DFT results

slab model of the tetragonal HfO2 (001) surface (P42/nmc, free-standing, 7 cation layers), bare slab, Miller indices for a 3.6 × 3.6 × 5.2 Å cell by r2SCAN+rVV10 (remark: not checked against measurements) → effective CN in cation plane 1, numbered from the surface inward and averaged over both faces 4.6, effective CN in cation plane 2, numbered from the surface inward and averaged over both faces 5.9, effective CN in cation plane 3, numbered from the surface inward and averaged over both faces 6.4, effective CN in cation plane 4, numbered from the surface inward and averaged over both faces 6.5
a free-standing (001) film of 6 cation layers cut from monoclinic (P21/c) Hf0.5Zr0.5O2, Hf and Zr in alternate planes, with 2 × (O replaced by NH) on each face per 27 Å² cell by r2SCAN+rVV10 (remark: not checked against measurements; sensitive to the arrangement of H) → effective coordination number (ECoN) of cation layer 1 from the higher-vacuum-level surface 4.9, effective coordination number (ECoN) of cation layer 2 from the higher-vacuum-level surface 6.2, effective coordination number (ECoN) of cation layer 3 from the higher-vacuum-level surface 6.6, effective coordination number (ECoN) of cation layer 4 from the higher-vacuum-level surface 6.6, effective coordination number (ECoN) of cation layer 5 from the higher-vacuum-level surface 6.5, effective coordination number (ECoN) of cation layer 6 from the higher-vacuum-level surface 5.0
vacuum-separated ZrO2 (011) slab containing 8 cation planes and constructed from the non-centrosymmetric orthorhombic structure (space group Pca2_1), polar axis c, in-plane lattice relaxed, with areas as cut, with 1 × (OH⁻ added on the positive face and H⁺ added on the negative face) per 38 Å² cell by r2SCAN+rVV10 (remark: not checked against measurements) → ECN of cation layer 1 from the P+ surface 5.6, ECN of cation layer 2 from the P+ surface 6.5, ECN of cation layer 3 from the P+ surface 6.8, ECN of cation layer 4 from the P+ surface 6.7, ECN of cation layer 5 from the P+ surface 6.7, ECN of cation layer 6 from the P+ surface 6.7